First-principles data

Formula & Case & Method & Remark & O 1s binding energy shift in the initial-state approximation, relative to the O mean in the pristine film [eV] & Change in the atom's initial-state O 1s binding energy on introducing the defect [eV] \\
\hline
amorphous InGaZnO4 with a low mass density of 4.75 g cm⁻³ & O atom (bonded to 2 In and 1 Zn; 3.49 Å from the defect) at an O vacancy holding two H (charge +2; as one H on metal and a hydroxyl; the missing O was bonded to 2 In and 1 Ga; nearest metals Ga at 1.7 Å, In at 2.0 Å, In at 2.3 Å, In at 3.6 Å and Zn at 4.6 Å) & r²SCAN & not checked against measurements; a learned potential made the glass; without the cell's charged background, about 0.2 eV higher per unit of positive charge; with the core hole its sign may differ & -0.17 & 0.20 \\
amorphous Ga-Zn oxide (Ga:Zn = 1:2) & O atom (bonded to 3 Zn; 2.73 Å from the defect) at an O vacancy holding two H (charge +2; as one H on metal and a hydroxyl; the missing O was bonded to 1 Ga and 3 Zn; nearest metals Ga at 1.9 Å, Zn at 1.9 Å, Zn at 2.1 Å, Zn at 2.8 Å and Zn at 3.3 Å) & r²SCAN & not checked against measurements; a learned potential made the glass; without the cell's charged background, about 0.2 eV higher per unit of positive charge; with the core hole its sign may differ & -0.41 & 0.12 \\
amorphous oxide of In and Ga in the atomic ratio 1:1 & O atom (bonded to 1 In and 2 Ga; to 1 In and 3 Ga without the defect; 2.10 Å from the defect) at an O vacancy (charge +2; the missing O was bonded to 3 In and 1 Ga; nearest metals In at 2.2 Å, Ga at 2.3 Å, In at 2.5 Å, In at 2.6 Å and Ga at 3.8 Å) & r²SCAN & not checked against measurements; a learned potential made the glass; without the cell's charged background, about 0.2 eV higher per unit of positive charge; with the core hole its sign may differ & 0.29 & 0.41 \\
non-crystalline In–Ga–Zn oxide with [In]:[Ga]:[Zn] = 3:1:2 & O atom (bonded to 2 In, 1 Ga and 1 Zn; 3.18 Å from the defect) at an O vacancy holding one H (charge +1; as H on metal; the missing O was bonded to 2 In and 1 Ga; nearest metals In at 2.0 Å, In at 2.4 Å, Ga at 2.4 Å, Ga at 3.2 Å and Zn at 3.5 Å) & r²SCAN & not checked against measurements; a learned potential made the glass; without the cell's charged background, about 0.2 eV higher per unit of positive charge; with the core hole its sign may differ & -0.37 & -0.09 \\
amorphous oxide of In and Ga in the atomic ratio 3:1 & O atom (bonded to 1 In and 2 Ga; 3.86 Å from the defect) at an O vacancy (charge +2; the missing O was bonded to 3 In and 1 Ga; nearest metals In at 2.2 Å, Ga at 2.3 Å, In at 2.3 Å, In at 2.8 Å and Ga at 3.1 Å) & r²SCAN & not checked against measurements; a learned potential made the glass; without the cell's charged background, about 0.2 eV higher per unit of positive charge; with the core hole its sign may differ & 0.42 & 0.41 \\